When NbW₃S₈ in R3̄m is calculated with r²SCAN+D3(BJ) (remark: doubtful: the cell and its end members may not have kept one structure), the mixing enthalpy with respect to R3̄m NbS₂ and R3̄m WS₂ is -8.131 meV/atom. We ran optB86b-vdW on CuAl₇ in Fm3̄m and found that its average DOS within approximately ±0.4 eV of the Fermi level is 0.370 states/eV per atom. When the (1 1 1) surface of antifluorite potassium hexabromoiridate(IV) (t_film = 5.9 Å) is calculated with DFT (LDA), the vacuum work function is 6.01 eV. We ran DFT-HSE06 on substitutional oxygen on the carbon site (O_C) (site 1 of 6) in TiHf₄NbC₆ in P3m1 (1 out of 24) and found that its average DOS within approximately ±0.4 eV of the Fermi level is 0.150 states/eV per atom. We ran DFT-r2SCAN on a neutral gallium-on-indium antisite defect (Ga_In) (site 1 of 2) in In₂Ga₅Sb₇ in P1 (simulation box of 28 atoms) and found that its mean outward displacement of first-shell atoms from the defect site is -0.132 Å and its greatest distance moved by any host atom is 0.140 Å. When the neutral copper self-interstitial (Cuᵢ) in SrNiCuSi in P6̄m2 (simulation box of 32 atoms) is calculated with DFT-r2SCAN, the greatest distance moved by any host atom is 0.800 Å. When a (010) slab of VMo₂ (~11 Å thick ({110} of the parent cubic lattice)) is calculated with DFT (LDA), the average DOS within approximately ±0.2 eV of the Fermi level is 0.886 states/eV per atom. When Co₂P₂O₇ (cobalt pyrophosphate) in C2/m is calculated with DFT-r2SCAN (remark: doubtful), the unit-cell parameter a is 6.468 Å, the cell length b is 8.203 Å, the c lattice constant is 4.529 Å and the average distance between Co and its 6 nearest neighbours is 2.114 Å. When the (1 1 0) Cs₂TlRuF₆ surface in Fm3̄m (t_film = 13.0 Å) is calculated with DFT-r2SCAN, the electron affinity is 3.51 eV. When the (110) surface of TaNbCrFe in P4mm (6.5 Å film) is calculated with DFT-HSE06, the total magnetic moment per atom is 0.78 μB/atom. When the (1 0 0) surface of PbSe₂ (lead diselenide) in I4/mcm (t_film = 9.6 Å) is calculated with DFT-r2SCAN, the γ_surf is 0.38 J m⁻². We ran DFT-HSE06 on the (100) surface of IrGe in Pnma (5.6 Å film) and found that its vacuum work function is 4.96 eV. When the (0 0 1) CaPd₂Sn surface in Pmmn (t_film = 10.6 Å) is calculated with r²SCAN+D3(BJ), the γ_surf is 0.86 J m⁻². We ran TASK on Sc substituting for Ti in TiRuAl2 in F-43m (1 in 16) and found that its computed largest gap near EF is 0.810 eV and its computed HOMO-LUMO gap is 0.000 eV. We ran DFT-HSE06 on Fe substituting for Ru (site 4 of 4) in Ru7Co in P-6m2 (3.57% Fe) and found that its average DOS within approximately ±0.4 eV of the Fermi level is 0.641 states/eV per atom, its near-EF spin polarization is 0.94 %, its total spin moment per cell is 10.56 μB and its largest atomic spin magnetic moment is 3.389 μB. We ran PET-MAD-S 1.6 (machine-learned potential) on CaCu₄Zn₄ in I4/m and found that its lowest optical-branch frequency at the BZ center (negative for an imaginary mode) is 60.88 cm^-1. We ran MACE-MPA-0 (machine-learned potential) on a neutral vanadium-on-tantalum antisite defect (site 2 of 2) in TiTa₂VC₃ in R3m (28-atom supercell, elemental reference states) and found that its ΔEf is 0.42 eV. When substitutional chromium on the silicon site (Cr_Si) in Ag₂ZnSiO₄ in Pc (1 out of 4) is calculated with DFT-HSE06, the computed HOMO-LUMO gap is 1.571 eV, the total spin moment per cell is 2 μB and the largest atomic spin magnetic moment is 1.649 μB. When the (0 1 0) LaY₃S₆ surface in P2₁/m (t_film = 7.9 Å) is calculated with DFT (LDA), the VBM depth below vacuum is 5.81 eV. We ran TASK on Zn3Cd5SeTe7 in Pmm2 and found that its strong-absorption onset (α = 10 μm⁻¹) is 3.201 eV, its reflectance (589 nm) is 21.35 % and its RI at 589 nm is 2.717. When a neutral tellurium-on-palladium antisite defect (Te_Pd) (site 3 of 3) in Ti₂Pd₃Te₈Se₂ in P3m1 (simulation box of 45 atoms) is calculated with HSEsol, the average DOS within approximately ±0.4 eV of the Fermi level is 0.371 states/eV per atom. When the (10-10) surface of MgSc2N in P63/mmc (5.5 Å film) is calculated with DFT-PBEsol, the γ_surf is 1.41 J m⁻². We ran HISS on the (112̄0) ordered In₀.₅Ga₀.₅S₀.₂₅Te₀.₇₅ surface in R3m (t_film = 6.2 Å) and found that its computed minimum direct energy gap is 1.009 eV. When a neutral sulfur vacancy defect (Vac_S) (next to 1 Ta and 2 Zr) in Zr₃TaS₈ in R3̄m (simulation box of 24 atoms) is calculated with r²SCAN+D3(BJ), the mean outward displacement of first-shell atoms from the defect site is 0.314 Å and the greatest distance moved by any host atom is 0.457 Å. We ran HSE12s on Co₂AgCu₂Al₅ in Cm and found that its average DOS within approximately ±0.2 eV of the Fermi level is 0.235 states/eV per atom. We ran DFT-r2SCAN on Zr₂RhNi₆ in C2/m and found that its average DOS within approximately ±0.2 eV of the Fermi level is 0.929 states/eV per atom. When the (0 0 1) Ti₆CrGa₅ surface in Immm (t_film = 6.0 Å) is calculated with DFT-PBEsol, the γ_surf is 1.73 J m⁻². We ran HISS+SOC on clausthalite (lead selenide) and found that its computed largest gap near EF is 0.242 eV and its computed HOMO-LUMO gap is 0.242 eV. In the lab, it shows a band gap of 0.28 eV (direct). We ran PET-OMAD-S (machine-learned potential) on the (1 0 0) ScRh₂Si surface in I4/mmm (t_film = 8.2 Å) and found that its γ_surf is 1.53 J m⁻². When the (1 1 0) Ta₂CN surface in Cmc2₁ (t_film = 12.4 Å) is calculated with HISS (remark: doubtful: it includes the strain energy of another functional's geometry), the γ_surf is 3.00 J m⁻². We ran DFT-r2SCAN on AgCu2Al4 in Fmm2 and found that its unit-cell parameter a is 3.932 Å, its cell length b is 3.933 Å, its c lattice constant is 26.51 Å, its density is 5.555 g/cc, its average distance from each atom to its closest neighbor is 2.643 Å and its average distance between Al and its 12 nearest neighbours is 2.766 Å. We ran DFT-r2SCAN on Hg5S2Te3 in F222 and found that its computed HOMO-LUMO gap is 0.000 eV.